First-principles data

clean TiN(100), reaction MoO2Cl2 → MoO2Cl* + Cl* at a full inhibitor layer of 2,2,6,6-tetramethyl-3,5-heptanedione (enol) (bound by Hthd → C11H19O2* + ½ H2; 1.7 per nm²), 1.78 nm² cell, gas at 10 Pa | transition-state theory on optB88-vdW//r²SCAN+rVV10 (remark: not checked against measurements; from a constrained structure, not a true saddle; its electronic state is in doubt; the adsorbed precursor is ionized, so this holds only at about one per cell; the rate leaves out the wait in a deeper state, so may be far too fast; the top may be a constrained point on the way into the layer; with estimated vibrations) | log10(net TOF / s⁻¹) at 250 °C, without competing reactions 4.2 | log10(net TOF / s⁻¹) at 400 °C, without competing reactions 4.2 | log10(net TOF / s⁻¹) at 550 °C, without competing reactions 4.1